First-principles data

[HSE06 (relaxed in HSE06)] an O vacancy holding one H in amorphous Ga-Zn oxide (Ga:Zn = 5:1), 24 sampled sites that can trap electrons, Fermi level at the conduction band minimum (remark: a learned potential made the glass; not checked against measurements): fraction of sites with stable charge state +1 = 67 %, fraction of sites with stable charge state -1 = 33 %
[r²SCAN+rVV10] clean Rh(111), Zr atom (bonded to 3 N and 5 C) of intact adsorbed ZrCp(NMe2)3, at a coverage of 1.01/nm²: min. Zr-N bond distance = 2.19 Å, longest Zr–N bond length = 2.20 Å, min. Zr-C bond distance = 2.64 Å, longest Zr–C bond length = 2.67 Å, vertical position with respect to the top non-H surface atom prior to adsorption = 2.7 Å
[HSE06 on r²SCAN geometries] Ge [Fd-3m], Te on Ge's site at the coherent twin boundary on (111), charge 0 (remark: not checked against measurements; the reference site may not be converged; the charge may not stay on the guest; a lower structure may be missing): segregation energy at the site closest to the fault plane (negative = bound) = -0.113 eV, segregation energy at the lowest-energy site near the fault (negative = bound) = -0.417 eV
[LAK with a full core hole on r²SCAN geometries] a-InGaZnO4 at a low density of 5.53 g/cm³, O atom (of a hydroxyl; neighbours Ga at 1.98 Å (which has 5 O), Zn at 2.04 Å (5 O), Ga at 2.26 Å (5 O); H at 0.967 Å; 0.97 Å from the defect) at interstitial H (charge +1; as a hydroxyl; nearest metals Zn at 2.4 Å, Ga at 2.6 Å, Ga at 2.6 Å, In at 3.1 Å and Zn at 3.2 Å), broadening of 1 eV, energy axis shifted so the ZnO peak matches experiment (remark: such values missed their lab check; a learned potential made the glass): X-ray absorption onset E_onset at the O K edge (0.25 Mb criterion) = 533.20 eV, normalized first moment of the O K-edge XAS spectrum over 528–548 eV = 539.37 eV, energy of the 1st of 3 peaks in the oxygen K-edge X-ray absorption spectrum = 537.0 eV, energy of the 2nd of 3 peaks in the O K-edge XANES = 540.4 eV, E_peak (O K-edge absorption, peak 3 of 3) = 545.6 eV
[DFT (PBEsol)] tetragonal (P42/nmc) phase of ZrO2 doped with Al on 6.25% of cation sites, with 1.56% of the O sites vacant for charge compensation, film constrained in plane to the (001) net of the polar phase, biaxially strained by 0%, own lowest-energy orientation, alloy modeled by one Zr30Al2O63 SQS (remark: not checked against measurements): min(apc, bpc, cpc) = 5.033 Å, second-longest pseudocubic lattice parameter = 5.056 Å, max(apc, bpc, cpc) = 5.241 Å
[RPBE//r²SCAN+rVV10] amorphous SiO2 with 1.4 free OH per nm², etch step (*O)3Si(OH) + HF(g) + HF(g) → (*O)2SiF(OH) + *OH + HF(g) (HF breaking the Si-O back bond, with a second HF as the proton's relay), at the Si that starts bonded to O at 1.62, O at 1.64, O at 1.64 and O at 1.66 Å, whose 1.66 Å bond breaks, 1.45 nm² cell (remark: not checked against measurements; one patch of a glass that a learned potential made; one site of one small amorphous model; the surface is metastable, as it has a lower form): pre-reaction coadsorption energy of the two molecules (negative values indicate binding) = -0.44 eV, reaction energy from separated reactants to separated products at the most favorable site found = -1.68 eV
[rev-vdW-DF2] reaction Al(CH3CH(CH2)CH3)(hfac)* → Al(hfac)* + CH3CH(CH2)CH3* on Al-terminated θ-CuAl2(001), hfac: hexafluoroacetylacetonate: aluminum-carbon distance in the activated complex (bond being broken) = 3.19 Å, abs(ν_imag) at the TS, rigid slab = 11 cm⁻¹, net Bader charge of the adsorbate at the transition state = -2.21 e, zero-point vibrational energy correction to the forward reaction barrier = -0.05 eV
[r²SCAN+rVV10] CoCp2 adsorbed on a free monolayer of MoS2, with one top S in 16 missing, adsorbed as the whole molecule, 0.72 per square nanometre (remark: the gap nearly closes, so it's sensitive to the cell and method): closest nonbonded contact between adsorbate H and surface Mo = 3.20 Å, largest Co-C bond length change upon adsorption = -0.091 Å, largest change in C-C bond length on adsorption = 0.024 Å
[r2SCAN meta-GGA] interstitial H near the interface of Si3N4 on Si(001), 1.6 Å into the Si from interface 2, bonded to 2 Si at charge +1, bonded to 1 Si at charge -1 (remark: one site in one model; the same calculation in HSE06 missed its lab check): Hubbard U of the defect level, U_eff, with q = 0 as the middle charge state = -0.18 eV
[transition-state theory on rev-vdW-DF2//r²SCAN+rVV10] Si(100)-(2×1):H with one H per dimer atom, reaction Ru(C6H6)(chd) → RuC12H14(H)* (in which its Ru-C bond parts, with what it took from the surface in brackets; Ru(C6H6)(chd) = (benzene)(1,3-cyclohexadiene)ruthenium), cell footprint 1.18 nm², gas pressure set to 10 Pa (remark: this method missed its lab check on sticking probabilities; a lower path may exist; with estimated vibrations): log10(k/s⁻¹) from the adsorbed state at 250 °C = 0.9
[HSE06 hybrid DFT] missing N atom near the interface of an Al2O3 film on GaN(0001), interface 2: N-polar GaN(000-1) against Al2O3, site 0.9 Å into GaN with 1 Al and 3 Ga neighbours (remark: one site in one model): spin-only total magnetic moment of the supercell, charge state +2 = 1 μ_B, shortest distance between Ga atoms on opposite sides of the vacancy, charge state +2 = 3.42 Å, largest local magnetic moment by Hirshfeld analysis, on Ga, charge state +2 = 0.18 μ_B
[DFT (PBEsol)] Mo [Im-3m], (320) surface, unreconstructed, vicinal to (110) (remark: not checked against measurements): work function Φ = 4.39 eV [measured: Mo (bcc, Im-3m): work function = 4.6 eV]
[one-shot HSE06 on r²SCAN+rVV10 orbitals and geometries] free-standing (011) slab of polar orthorhombic (Pca21) ZrO2 with 12 cation layers, bulk polarization along c, pristine surfaces, named by the polarization of the unrelaxed slab (remark: not checked against measurements; the film left that phase as it relaxed, and what it became depends on the search; the k-mesh can miss a band edge): ionization energy (IE) of the surface toward which the polarization points = 6.92 eV, ionisation potential at the negatively polarised face = 6.93 eV, Eea (positively polarised face) = 1.61 eV, EA of the negatively polarized surface = 1.62 eV, computed band gap Eg (counting any surface states) = 5.31 eV
[RPBE//rev-vdW-DF2] iodine transfer from adsorbed SiClI2 to the Si-terminated TiSi(210) surface (b < c < a setting) to form adsorbed SiClI (remark: not checked against measurements): reaction energy relative to isolated adsorbed species, without coadsorbate interactions = 0.04 eV
[r²SCAN+rVV10] clean Cu(111), inhibitor layer of hexamethyldisilazane (bound by SiMe3(NHSiMe3) → Si2C6H18N* + ½ H2), lateral cell area 1.48 nm², 0.7 molecules per square nanometre (remark: this layer may not form): fraction of surface area covered by the molecules' vdW spheres = 0.35, diameter of the largest opening between the molecules = 6.6 Å, mean molecular height above the surface, measured to the topmost atom = 5.9 Å
[PBE0-D3(BJ)//ωB97X-D3(BJ)] the gas-phase dissociative electron attachment e⁻ + AsPhCl2 → AsCl2 + Ph⁻ (remark: not checked against measurements): thermodynamic threshold (T = 0 K) = 2.10 eV
[r²SCAN+rVV10] monolayer of GeSe isostructural with SnS, at -2% strain along the armchair axis with the other axis held, uniform polarization reversal at fixed lattice, s is the path length over all atoms (remark: not checked against measurements; the gap closes away from the polar form, so it's sensitive to the k-mesh): relative energy at path length s = 0.15 Å (initial state taken as zero) = 33.3 meV per 4-atom cell, relative energy at path length s = 0.37 Å (initial state taken as zero) = 232.5 meV per 4-atom cell, relative energy at path length s = 0.56 Å (initial state taken as zero) = 328.3 meV per 4-atom cell, relative energy at path length s = 0.82 Å (initial state taken as zero) = 227.9 meV per 4-atom cell, relative energy at path length s = 0.99 Å (initial state taken as zero) = 210.4 meV per 4-atom cell
[optB88-vdW//r²SCAN+rVV10] clean W(110), reaction C2H5O* + H2 → EtOH + H* at a full inhibitor layer of ethanol (bound by EtOH → C2H5O* + ½ H2; 6.7 per nm²), in-plane cell area 1.48 nm² (remark: r2SCAN+rVV10 missed its lab check on layers' densities and losses): energy change of reaction from isolated reactants to adsorbed products = 0.25 eV, ΔEr for non-interacting reactants going to non-interacting products = 0.67 eV, ΔE_rxn (separated reactants → separated products, surface annealed) = 0.55 eV, product desorption energy = 0.43 eV
[LAK] hexagonal Rh1 Sn1 Zr1 [No. 190], crystal structure from r2SCAN: product of bulk resistivity and electron mean free path for current along a, with constant mean free path = 99.4 ×10⁻¹⁶ Ω m², c-axis ρ₀λ figure of merit in the constant-mean-free-path approximation = 15.5 ×10⁻¹⁶ Ω m², ρλ product (constant mean free path, from the direction-averaged conductivity) = 35.4 ×10⁻¹⁶ Ω m²
[r²SCAN on HSE06 geometries] beta-silicon nitride, Mn dopant on a Si site, charge -2, spin 5/2, about Cs symmetry, nucleus: Si with 4 N at 1.65 to 1.76 Å, 3.04 Å from the atom with the most spin, mean of 2 alike (remark: the isotropic part lacks core polarization): isotropic part of the ²⁹Si hyperfine tensor = -5.34 MHz, axial component b of the ²⁹Si hyperfine tensor (A∥ = a + 2b) = -0.52 MHz
[HSE06 hybrid DFT] (Zn, Ti)-codoped w-GaN with Zn on 16.7% and Ti on 16.7% of cation sites, zero pressure, one Ga32Zn8Ti8N48 SQS, single-domain state (remark: the same calculation in r2SCAN+rVV10 missed its lab check): piezoelectric charge coefficient (d33) = 4.0 pm/V, piezoelectric charge coefficient (d31) = -1.8 pm/V, piezoelectric charge coefficient (d15) = -2.3 pm/V, effective d33,f of a film clamped by its substrate, along c = 2.77 pm/V
[B3LYP-D4/C-PCM] the intermediate in the aqueous cleavage of the Si-O bond of Si(CH3)3-OSi(OH)3 (a cluster model of a silylated oxide or low-k film) by acetic acid, 3 further explicit waters, etchant at 1 mol/L, associative path; at this point: adduct: Si(central)–O(leaving) bond length = 1.933 Å
[transition-state theory on rev-vdW-DF2//r²SCAN+rVV10] amorphous HfO2 with 6.7 OH per nm², HfCl4 adsorbed on a full inhibitor layer of benzenethiol (bound by PhSH + OH* → C6H5S* + H2O; 4.2 per nm²), 1.19 nm² cell, gas at 10 Pa (remark: not checked against measurements; one patch of a glass that a learned potential made; with estimated vibrations): base-10 logarithm of the equilibrium fractional coverage of the intact adsorbate at 250 °C, without reactions = -12.1
[RPBE + a Boltzmann size-effect model] rhombohedral Al5 Mo1 [No. 167], Fuchs–Sondheimer p = 0, no grain-boundary scattering, averaged over orientations (remark: not checked against measurements; its bulk resistivity comes from a calculation that missed its lab check): 295 K resistivity of a square nanowire, 5 nm × 5 nm cross-section = 66.6 μΩ-cm, 295 K resistivity of a square nanowire, 10 nm × 10 nm cross-section = 44.2 μΩ-cm, 295 K resistivity of a square nanowire, 20 nm × 20 nm cross-section = 32.8 μΩ-cm, 295 K resistivity of a square nanowire, 50 nm × 50 nm cross-section = 26.1 μΩ-cm
[HSE06 hybrid DFT] monoclinic gallium oxide, Ga self-interstitial, total spin moment of 1 μB in the +2 charge state and 0 μB in the +1 charge state (remark: one charge is never the lowest (negative U)): E(2+/+) - E_VBM = 3.52 eV, E_CBM - E(2+/+) = 0.69 eV
[r²SCAN+rVV10] AlCl3/InAs(110), clean surface, adsorbed as the whole molecule, 0.64 per square nanometre: slab deformation energy = 0.41 eV, molecular deformation energy on adsorption = 1.05 eV, adsorbate-surface interaction energy E_int at the adsorbed geometry = -3.59 eV, nonlocal dispersion contribution to the adsorption energy = -0.34 eV, ΔZPE of adsorption = 0.02 eV, top harmonic vibrational wavenumber of the adsorbate = 534 cm⁻¹
[ωB97M-V//ωB97X-D3(BJ)] gaseous HfF4(PMe3), name: tetrafluoro(trimethylphosphine)hafnium (remark: the ion is at best metastable): Hf 5d contribution to the orbital occupied by the extra electron at the optimized anion geometry = 42 %, Hf 6s contribution to the orbital occupied by the extra electron at the optimized anion geometry = 16 %, P 3p contribution to the orbital occupied by the extra electron at the optimized anion geometry = 8 %, F 2p contribution to the orbital occupied by the extra electron at the optimized anion geometry = 5 %, C 2p contribution to the orbital occupied by the extra electron at the optimized anion geometry = 4 %, fraction of the relaxed anion's excess-electron orbital outside the occupied free-atom shells = 20 %
[RPBE on r²SCAN+rVV10 geometries] one Ag atom on defective free-standing monolayer 1H-MoS2 (a single V_S in the upper face) under 2% biaxial tension (remark: the same calculation in r2SCAN+rVV10 missed its lab check): binding energy at the global-minimum site with respect to the free atom, positive if bound = 1.67 eV, ETS (through-sheet penetration, free atom = 0) = 3.45 eV, energy at the global minimum site vs. adatom on the pristine sheet = -1.74 eV, ΔETS for passing through the sheet (ref. adatom on pristine sheet) = 3.38 eV
[harmonic transition-state theory on r²SCAN+rVV10//rev-vdW-DF2] reaction Ru(tmm)(CO)2* → Ru(tmm)(CO)* + CO* on Ru/Si-terminated CsCl-type RuSi(110), tmm: trimethylenemethane (remark: the same calculation in rev-vdW-DF2 missed its lab check on barriers): log10 of the forward rate constant in s⁻¹ at 200 °C = 8.5, log10 of the forward rate constant in s⁻¹ at 300 °C = 9.3, log10 of the forward rate constant in s⁻¹ at 400 °C = 9.8, log10 of the reverse rate constant in s⁻¹ at 300 °C, per site at unit coverages = 5.2
[PBE0-D3(BJ)] gas-phase reaction TaCl4(NH2) → TaCl4 + NH2: d(Ta-N) to the leaving ligand in the reactant = 1.941 Å, sum of Wiberg-Mayer bond orders to the leaving ligand = 1.16, relaxed bond force constant k_relaxed for the bond that dissociates = 405 N/m, Q_Bader(L), L = leaving ligand, reactant geometry = -0.43 e, bond snapping energy (electronic, unrelaxed fragments) = 433 kJ mol⁻¹
[harmonic transition-state theory on optB88-vdW//rev-vdW-DF2] elementary step Co(CH2CCH2)(CO)* + * → Co(CH2CCH2)* + CO* on Co(0001) (remark: the same calculation in rev-vdW-DF2 missed its lab check on barriers): log10 of the forward rate constant in s⁻¹ at 200 °C = 8.6, log10 of the forward rate constant in s⁻¹ at 300 °C = 9.4, log10 of the forward rate constant in s⁻¹ at 400 °C = 10.0, log10 of the reverse rate constant in s⁻¹ at 300 °C, per site at unit coverages = 11.3
[RPBE//r²SCAN+rVV10] Nb(110) with 0.8×10¹⁴ cm⁻² Br adsorbed on the terrace, etch step *Nb + *Br → NbBr(g) (the Nb is an adatom, and takes Br from the terrace), 1.23 nm² slab cell (remark: not checked against measurements; the open-shell product is less sure): ΔE_rxn (to separated products) = 4.92 eV